DFT results

RPBE run on InBP2 [R3m], (11-20) surface, 5.5 Å film (remark: doubtful: it includes the strain energy of another functional's geometry) finished: surface energy = -0.06 J/m2
r2SCAN+D3(BJ) run on Be2CaGe2 [P4/nmm, #129], (100) surface plane, 8.1 Å film (remark: doubtful: it includes the strain energy of another functional's geometry) finished: surface energy = 1.20 J/m2
PBEsol run on Si3CGe2 [P3m1, #156], (11-20) surface plane, 5.4 Å film (remark: doubtful: the reference from which the result counts may be unsound) finished: surface energy = 0.80 J/m2
WC run on ordered Ga0.75Al0.25As [P3m1, #156], (11-20) surface plane, 6.0 Å film (remark: doubtful: it includes the strain energy of another functional's geometry) finished: surface energy = 0.68 J/m2